DFT results

[PBE] CrSBr, sheet, -1.2% uniaxial strain in its plane, at right angles to a shortest lattice vector: electron affinity χ = 5.3 eV